First-principles data

baddeleyite (ZrO₂), La at the Zr position (La_Zr), charge +2, spin 3/2, about C1 symmetry, nucleus: Zr with 7 O at 2.01 to 2.35 Å, 7.51 Å from the atom with the most spin / HSE06 (remark: a lower, rearranged state exists; the isotropic part is numerically unsure by about 3 MHz; the isotropic part lacks core polarization) / isotropic hyperfine parameter a for zirconium-91 5.07 MHz
HfZrO₄ in No. 7, F–Y complex (F_O–Y_Zr), polar orthorhombic phase, Hf and Zr in alternate (001) planes, charge -1, spin 1/2, on the O site with 1 Hf and 2 Zr at a mean 2.11 Å, about C1 symmetry, nucleus: Zr with 7 O at 2.07 to 2.22 Å, 3.33 Å from the atom with the most spin / PBEsol on HSE06 geometries (remark: hardly checked against measurements for such a metal; this charge is never the stable one; much of the isotropic part may be the PAW potential's error; the isotropic part is numerically unsure by about 3 MHz; the orbital term is left out, and may be large; the isotropic part lacks core polarization) / isotropic hyperfine parameter a for zirconium-91 20.9 MHz